| crystal | system | functional | remark | charge state stable throughout the band gap of amorphous In3GaZn2O8 [e] |
|---|---|---|---|---|
| near-interface Ga_Hf in an a-HfO2/a-In3GaZn2O8 stack | at a depth of 1.4 Å in amorphous HfO2 from interface 1, 6-fold coordinated by O | TASK | one site in one model; shallow levels aren't counted | -1 |
| near-interface Al_In in an a-Al2O3/a-In3GaZn2O8 stack | at a depth of 2.3 Å in amorphous In3GaZn2O8 from interface 1, 5-fold coordinated by O | TASK | one site in one model; shallow levels aren't counted | 0.00 |